Computed values

The mean spectrum of 8 random O atoms in amorphous indium-zinc oxide (5:1 In:Zn) (defect-free, melt-quenched sample 6, broadened by 1 eV, energy scale aligned to the experimental peak of ZnO) was studied in r2SCAN with half a core hole (remark: such values missed their lab check; a learned potential made the glass), where its O K-edge XANES onset energy at σ = 0.25 Mb equals 531.37 eV, its centre of gravity of the oxygen K-edge X-ray absorption spectrum over 528–548 eV equals 538.34 eV, its O K-edge XAS peak position (1st of 2 peaks) equals 533.4 eV and its O K-edge XAS peak position (peak 2 of 2) equals 539.2 eV. Within LAK with a full core hole on r2SCAN geometries, an O atom (neighbours Ga at 1.86 Å (which has 4 O), Zn at 1.99 Å (4 O), Zn at 2.00 Å (4 O), Zn at 2.09 Å (4 O)) in amorphous gallium-zinc oxide (2:1 Ga:Zn) (defect-free, melt-quenched sample 1, broadened by 1 eV, energy scale aligned to the experimental peak of ZnO) (remark: such values missed their lab check; a learned potential made the glass) is found to have an O K-edge XANES onset energy at σ = 0.25 Mb of 532.70 eV, a centre of gravity of the oxygen K-edge X-ray absorption spectrum over 528–548 eV of 538.39 eV, an O K-edge XAS peak position (1st of 3 peaks) of 534.9 eV, an O K-edge XAS peak position (peak 2 of 3) of 538.0 eV and an O K-edge photoabsorption peak location (no. 3 of 3) of 544.8 eV. An O atom (neighbours Zn at 1.97 Å (which has 4 O), Zn at 2.04 Å (4 O), Zn at 2.11 Å (4 O), In at 2.11 Å (5 O)) in amorphous In-Zn oxide (In:Zn = 1:5) (defect-free, quenched sample 2, 1 eV broadening, energy scale calibrated to ZnO's measured peak) was studied in LAK with a full core hole on r2SCAN geometries (remark: such values missed their lab check; a learned potential made the glass), where its O K-edge XANES onset energy at σ = 0.25 Mb equals 531.90 eV, its centre of gravity of the oxygen K-edge X-ray absorption spectrum over 528–548 eV equals 538.37 eV, its O K-edge XAS peak position (1st of 3 peaks) equals 534.0 eV, its O K-edge XAS peak position (peak 2 of 3) equals 537.0 eV and its O K-edge photoabsorption peak location (no. 3 of 3) equals 547.1 eV. Within LAK with a full core hole on r2SCAN geometries, an O atom (neighbours Zn at 1.95 Å (which has 4 O), Ga at 1.97 Å (4 O), Zn at 2.00 Å (4 O), Ga at 2.01 Å (4 O); 2.06 Å from the defect) at an O vacancy (charge +2; the missing O was bonded to 1 Ga and 2 Zn; nearest metals Ga at 1.8 Å, Zn at 2.1 Å, Zn at 2.2 Å, Ga at 3.2 Å and Zn at 3.5 Å) in amorphous gallium-zinc oxide (1:1 Ga:Zn) (smeared by 1 eV, energy axis anchored to the peak position measured for ZnO) (remark: such values missed their lab check; a learned potential made the glass) is found to have an O K-edge XANES onset energy at σ = 0.25 Mb of 533.00 eV, a centre of gravity of the oxygen K-edge X-ray absorption spectrum over 528–548 eV of 538.43 eV, an O K-edge XAS peak position (1st of 3 peaks) of 534.2 eV, an O K-edge XAS peak position (peak 2 of 3) of 536.5 eV and an O K-edge photoabsorption peak location (no. 3 of 3) of 546.0 eV. A hydroxyl's O at interstitial H (charge +1) in amorphous indium gallium zinc oxide with an atomic ratio of In:Ga:Zn = 5:1:6 was studied in r2SCAN with a full core hole (remark: such values missed their lab check; a learned potential made the glass; some sites aren't minima in HSE06; some sites include a lasting rearrangement of the glass), where its photon energy at which the O K-edge cross-section first reaches 0.25 Mb, averaged over the 8 sites bonded to 1 In and 2 Zn (1 eV broadening, calibrated to the measured ZnO peak) equals 533.40 eV, its O K-edge XAS centroid (528–548 eV, 1 eV broadening, calibrated to the measured ZnO peak, averaged over 30 sites) equals 539.24 eV, its centroid energy Ec of the O K-edge X-ray absorption spectrum (integration window 528–548 eV, 1 eV broadening, measured ZnO peak as energy calibrant, smallest value for 30 sites) equals 538.64 eV, its spectral centre of mass of the O K-edge absorption (528 to 548 eV, 1 eV smearing, calibrated using the measured peak of ZnO, maximum among 30 sites) equals 539.67 eV, its 1σ of the O K-edge XANES centroid (N = 30 sites) equals 0.25 eV and its normalized first moment of the O K-edge XAS (528 to 548 eV, 1 eV broadening, aligned to the measured ZnO peak), averaged across the 11 sites with bonds to 2 In and 1 Zn equals 539.21 eV. Within r2SCAN with half a core hole, an O atom (neighbours Ga at 1.84 Å (which has 4 O), Ga at 1.84 Å (4 O), Zn at 1.96 Å (4 O)) in amorphous gallium-zinc oxide (1:2 Ga:Zn) (defect-free, melt-quenched sample 1, broadened by 1 eV, energy scale aligned to the experimental peak of ZnO) (remark: such values missed their lab check; a learned potential made the glass) is found to have an O K-edge XANES onset energy at σ = 0.25 Mb of 532.95 eV, a centre of gravity of the oxygen K-edge X-ray absorption spectrum over 528–548 eV of 539.19 eV and an O K-edge absorption peak energy (single peak) of 537.6 eV. An O atom (neighbours Ga at 1.82 Å (which has 5 O), Ga at 1.91 Å (6 O), In at 2.15 Å (6 O)) in amorphous In-Ga oxide (In:Ga = 2:1) (defect-free, quenched sample 3, 1 eV broadening, energy scale calibrated to ZnO's measured peak) was studied in LAK with a full core hole on r2SCAN geometries (remark: such values missed their lab check; a learned potential made the glass), where its O K-edge XANES onset energy at σ = 0.25 Mb equals 532.11 eV, its centre of gravity of the oxygen K-edge X-ray absorption spectrum over 528–548 eV equals 539.09 eV, its O K-edge XAS peak position (1st of 2 peaks) equals 534.9 eV and its O K-edge XAS peak position (peak 2 of 2) equals 539.6 eV. Within r2SCAN with half a core hole, an O atom (neighbours In at 2.14 Å (which has 5 O), In at 2.21 Å (5 O), In at 2.27 Å (5 O), In at 2.31 Å (6 O)) in amorphous indium-gallium oxide (3:1 In:Ga) (defect-free, melt-quenched sample 6, broadened by 1 eV, energy scale aligned to the experimental peak of ZnO) (remark: such values missed their lab check; a learned potential made the glass) is found to have an O K-edge XANES onset energy at σ = 0.25 Mb of 531.08 eV, a centre of gravity of the oxygen K-edge X-ray absorption spectrum over 528–548 eV of 538.25 eV, an O K-edge XAS peak position (1st of 3 peaks) of 532.9 eV, an O K-edge XAS peak position (peak 2 of 3) of 537.5 eV and an O K-edge photoabsorption peak location (no. 3 of 3) of 542.7 eV.